First-principles data

With CCSD(T)//ωB97X-D3(BJ), we obtain for the gas-phase ion-pair formation e⁻ + HSCH2CH2SH → HSCHCH2SH⁺ (rearranged) + H⁻ + e⁻ (parent molecule: 1,2-ethanedithiol) (remark: not checked against measurements) a 0 K thermochemical limit for the reaction of 10.16 eV.
With r²SCAN, we obtain for Al occupying an interfacial Si site in the coincidence-matched Si-terminated CoSi2(111)/Ru(0001) heterostructure (substituting on the most compressed Si site, one solute atom per 0.86 nm², matched at 7:13 surface cells, rotated by 5.2°, Ru strained by 2% and 2%) (remark: not checked against measurements; an idealized interface, with no sites tried inside the Ru) a ΔE_seg from a substitutional site in bulk CoSi2 (negative = attractive) of 0.23 eV.
Calculations on an In atom (bonded to 5 O; to 4 O without the defect; 3.22 Å from the defect) at interstitial H (charge +1; as a hydroxyl; nearest metals Ga at 2.4 Å, In at 2.5 Å, Ga at 2.7 Å, Ga at 2.8 Å and In at 3.2 Å) in a-InGaZnO (In:Ga:Zn = 2:2:1) with r²SCAN (remark: not checked against measurements; a learned potential made the glass; without the cell's charged background, about 0.2 eV higher per unit of positive charge; with the core hole its sign may differ) yield an initial-state contribution to the In 1s binding energy shift from the average over In atoms in the defect-free film of 0.18 eV and an initial-state contribution to the In 1s binding energy shift, referenced to the same atom with no defect present of 0.15 eV.
Calculations on Bi (single atom) / free-standing 1L h-BN with tetravacancy (1 N + 3 adjacent atoms missing) with rev-vdW-DF2 on r2SCAN+rVV10 geometries (remark: not checked against measurements; leaving the opening costs more) yield a permeation barrier across the sheet, referenced to the landing site of 0.24 eV.
With HSE06 ΔSCF on r2SCAN+rVV10 geometries, we obtain for a C atom (in C2H6Al; bonded to 3 H and Al; one of 2 alike) of the adsorbed product of the step O-SiMe3* + Al2Me6 → O-Al2Me5* + SiMe4 (earlier: SiMe3(NMe2) binds at O-H and loses NMe2 as HNMe2) on α-cristobalite SiO2(101) with 4.9 single silanols per nm² (coverage 0.61 per nm²) (remark: not checked against measurements; the product may have lower forms) a core-level C 1s binding-energy shift (relative to C bonded to 3 H and Al in gaseous Al2Me6) of -0.29 eV.
Calculations on gaseous BaS⁻ (doublet, anion of: barium monosulfide) with ωB97X-D3(BJ) yield a barium–sulfur distance of 2.543 Å.
Calculations on an O atom (bonded to 3 In and 1 Ga; to 2 In and 1 Ga without the defect; 2.78 Å from the defect) at interstitial H (charge -1; as H on metal; nearest metals Zn at 1.8 Å, In at 2.0 Å, Ga at 2.8 Å, Ga at 3.1 Å and In at 3.2 Å) in amorphous InGaZnO4 (a-InGaZnO4) with HSE06 on r2SCAN geometries (remark: such values missed their lab check; a learned potential made the glass; usually not the lowest form at this charge) yield a C_Q(¹⁷O) of -4.13 MHz.
With HSE06, we obtain for the (Al(Si) + H(i)) complex in beta-Si3N4 (in its lowest form at each charge) (remark: the pair may not be bound; not checked against measurements) a formation energy relative to the unstrained crystal at -1.5% hydrostatic volume strain, charge -2, Fermi energy at the valence band edge of 217 meV, a formation energy relative to the unstrained crystal at +1.5% hydrostatic volume strain, charge -2, Fermi energy at the valence band edge of -218 meV, a ΔE_form (-2% biaxial strain, (001) plane, q = -2, E_F at VBM) of 465 meV, a ΔE_form (+2% biaxial strain, (001) plane, q = -2, E_F at VBM) of -536 meV, a change in defect formation energy at -1% strain under uniaxial stress along [100] for charge state -2, most favorable orientation, Fermi level at the VBM of 24 meV and a change in defect formation energy at +1% strain under uniaxial stress along [100] for charge state -2, most favorable orientation, Fermi level at the VBM of -134 meV.
With r2SCAN+rVV10, we obtain for the reaction C2H2(g) → C2H2* (addition to dangling bonds; one C atom bonds to each site) at two neighbouring atoms of a step's edge (bare C and bare C) on otherwise H-covered 4H-SiC(0001) with bilayer steps (2.62 nm² cell) a zero-point correction to E_a from the adsorbed state of -0.01 eV, a zero-point vibrational contribution to the energy of the activated complex, relative to the separated reactants of 0.01 eV, a ΔE_ZPE of adsorption, prior to reaction of 0.02 eV and a ZPE(product) − ZPE(separated reactants) of 0.21 eV.
Calculations on the O-site N dopant in a-Ga2O3 (at an O site originally bonded to Ga at 1.83 Å, Ga at 1.91 Å, Ga at 1.92 Å) with HSE06 (relaxed in HSE06) (remark: a learned potential made the glass; not checked against measurements, and a related check on crystals missed; the RPA puts such levels lower in energy; one site in one model) yield a trap depth E_c − E_t (1+/1-) of 1.77 eV.
Calculations on the gas-phase dissociative electron attachment e⁻ + SiMe3(NHSiMe3) → SiMe2(NHSiMe3) + CH3⁻ with r2SCAN-D4//ωB97X-D3(BJ) (remark: not checked against measurements) yield a 0 K thermochemical limit for the reaction of 3.73 eV.
With scalar-relativistic r2SCAN, we obtain for a single gas-phase pair of neutral Ne and S atoms (lowest electronic state found, positive if the S end is positive) a dipole moment with the atoms 0.8 Å apart of -5.20 D, a dipole moment with the atoms 0.9 Å apart of -5.18 D, a dipole moment with the atoms 1 Å apart of -4.91 D, a dipole moment with the atoms 1.1 Å apart of -4.52 D, a dipole moment with the atoms 1.2 Å apart of -4.09 D and a dipole moment with the atoms 1.3 Å apart of -3.65 D.
Calculations on the elementary step CH3CH2C(C)O* + * → CH3CHC(C)O* + H* on Ru(10-15) with harmonic transition-state theory on rev-vdW-DF2 (remark: this method missed its lab check on barriers) yield a log10 k_f(200 °C) in s⁻¹ of 10.1, a log10 k_f(300 °C) in s⁻¹ of 10.5, a log10 k_f(400 °C) in s⁻¹ of 10.8 and a 300 °C reverse rate constant per site at unit coverages, log10(k/s⁻¹) of 6.4.
Calculations on an N atom (bonded to 2 C and Hf; accepting an H bond from O) of intact adsorbed Hf(NEtMe)4 on hydroxylated monoclinic HfO2(-111) surface (2.3 terminal OH/nm², 2.3 bridging OH/nm²) (coverage 0.76 per nm²) with r2SCAN on r2SCAN+rVV10 geometries yield a net Bader charge of the nitrogen atom in the ground state of -1.26 e, a Bader atomic charge q(N) in the core-hole final state, hole charge counted of -1.19 e and a number of electrons gained by the adsorbate on core-hole formation from Bader analysis, which overestimates the charge transfer of 0.18.
Calculations on the reaction W(CO)6 → W(CO)5* + CO* on bare W(110) (1.13 nm² cell, gas at 10 Pa) with transition-state theory on r2SCAN+rVV10 (remark: this method missed its lab check on sticking probabilities; a lower path may exist; other bonds change too; the adsorbed molecule has a nearly broken bond) yield an Arrhenius activation energy for reaction from the adsorbed state (250 °C) of 0.11 eV, a log10 of the pre-exponential factor for the reaction from the adsorbed state in s⁻¹ at 250 °C of 12.1 and a log10 of the rate constant from the adsorbed state in s⁻¹ at 250 °C of 11.1.
Calculations on the reaction Co(CH2CHCH2)* + H* → Co* + CH3CHCH2* on Al/Co-terminated CoAl(110) with r2SCAN+rVV10//rev-vdW-DF2 (remark: the same calculation in rev-vdW-DF2 missed its lab check; the energy of spin polarization is rev-vdW-DF2's; the program warned about an electronic state; may be too high, as its change with spin is borrowed; the slab's lower magnetic state isn't used) yield an activation energy E_a (reference: reactants adsorbed separately) of 1.54 eV.